formula  symmetry  case  functional  result
Ti3Hf2C2N3  #166  -  hybrid DFT (HSE06)  density of states within about 0.4 eV of the Fermi energy 0.253 states/eV per atom
Al2SiS(110) slab  #122  11.7 Å film  r2SCAN+D4  ionization potential (IP) 5.31 eV